First-principles data

B20 NiSi [P2₁3], -1.2% uniaxial strain along [111] by PET-OMat-S (machine-learned potential) -> lowest optical phonon at the zone centre (negative if imaginary) 116.3 cm⁻¹
BaAl₂Se₄ (barium aluminum selenide) [I4/m], on the lattice of BaFe2Se4 by PBEsol -> lowest optical phonon at the zone centre (negative if imaginary) 60.70 cm⁻¹
Cd₃ZnSTe₃ [P3m1] by r2SCAN -> lowest optical phonon at the zone centre (negative if imaginary) 25.10 cm⁻¹, mean lattice thermal conductivity at 300 K 4.195 W/(m K), lattice thermal conductivity across the c axis at 300 K 4.588 W/(m K), lattice thermal conductivity along the c axis at 300 K 3.410 W/(m K), mean lattice thermal conductivity at 300 K with a single isotope of each element 4.265 W/(m K)
Mn-Fe-Al-In compound Mn₂Fe₄AlIn₅ [I4/mmm] by LDA -> net moment 1.07 μB/atom
KBaTa₂O₆ (potassium barium tantalum oxide) [Fm3̄m] by PBEsol+SOC -> density of states within about 0.2 eV of the Fermi level 0.162 states/eV per atom
CaPtSn2Si [I4mm] by HSE06 -> theoretical band gap 0.00 eV
Sc-Zn-Al compound Sc₂ZnAl₃ [P6₃/mmc] by PBEsol -> bulk modulus 91 GPa
SrBe₂PAs [I4mm] by PET-OMAD-S (machine-learned potential) -> lowest optical phonon at the zone centre (negative if imaginary) 100.0 cm⁻¹
Ta₂TiSi₃C₆ [P3m1] by HSE06 -> density of states within about 0.4 eV of the Fermi level 0.251 states/eV per atom
CsRb₂BiF₆ (cesium rubidium bismuth fluoride) [R3] by SevenNet-0 (machine-learned potential) -> bulk modulus 24 GPa
Ti4CN2 [I-4m2] by PBEsol -> phonon-limited resistivity at 300 K 38.4 μΩ cm
In2ZrF6 [C2/m], -1% uniaxial strain along [100] by HSE06 -> theoretical smallest direct gap 3.876 eV
HfZr3STe7 [P3m1] by HISS+SOC -> theoretical band gap 0.00 eV
Zr2Sn3S7Se3 [P3m1] by rVV10 -> mean electron mass 0.56 m_e
V-Ru compound V₂Ru₃ [I4/mmm] by PBEsol -> energy of formation -0.15 eV/atom
BaSnO2 [Pmmn] by HSE06 -> theoretical band gap 2.16 eV
Sn3SiGe4 [Amm2], +1% biaxial strain in the (100) plane by optB88-vdW -> density of states within about 0.2 eV of the Fermi level 0.091 states/eV per atom
W-Co-Al compound WCo₄Al₃ [I4/mmm] by r2SCAN+rVV10 -> net moment 0.38 μB/atom
CsHgInBr₆ (cesium mercury indium bromide) [P312] by PBEsol -> lowest optical phonon at the zone centre (negative if imaginary) 26.21 cm⁻¹, mean electronic relative permittivity 3.441, long-wavelength refractive index (mean over directions) 1.855
KNaCdTe2 [I-4m2] by r2SCAN+D3(BJ) -> hole mass (harmonic mean over directions) 0.524 m_e
Hf-V-Co compound Hf₂V₃Co [R3̄m] by PBEsol -> lowest optical phonon at the zone centre (negative if imaginary) 109.1 cm⁻¹, resistivity from phonons at 300 K (in the basal plane) 44.93 μΩ cm, resistivity from phonons at 300 K (along c) 36.55 μΩ cm, electron-phonon coupling constant λ 0.273, electrons' mean free path at 300 K 4.947 nm
LaCO₃F [P6̄2m], +1.2% shear strain between [0001] and [11-20] by HISS+SOC -> theoretical band gap 7.84 eV
W-Au compound WAu₅ [Cmmm] by HSE06 -> theoretical band gap 0.00 eV
Hf₂MoN (hafnium molybdenum nitride) [Immm] by r2SCAN+SOC -> volume 16.1 Å³/atom